Simulation summary

Sr2AsH (space group P4/mmm, No. 123) was studied in LDA, where its volume equals 25 Å³/atom.